Calculated properties

LiSrSb in Pnma, at 600 K by r2SCAN+rVV10 -> median free path (heat carriers) 12 nm, median speed (heat carriers) 2.0 km/s, median lifetime (heat carriers) 6.0 ps
Cs2KVF6 in R-3m by r2SCAN+U (remark: without LO-TO splitting) -> highest zone-center phonon frequency 522 cm-1
LaScS3 in Pnma, at 600 K by r2SCAN -> median free path (heat carriers) 6.1 nm, median speed (heat carriers) 2.5 km/s, median lifetime (heat carriers) 2.4 ps
MgSO4·H2O in C2/c, positive charge carriers (holes) by HSE06 with spin–orbit coupling (remark: The holes are so heavy that they may hop rather than move in bands, which the calculation assumes) -> Seebeck coefficient at 600 K (doping 1e+18 per cm³) 817 μV/K, Seebeck coefficient at 600 K (doping 1e+19 per cm³) 618 μV/K, Seebeck coefficient at 600 K (doping 1e+20 per cm³) 421 μV/K, Seebeck coefficient at 600 K (doping 1e+21 per cm³) 230 μV/K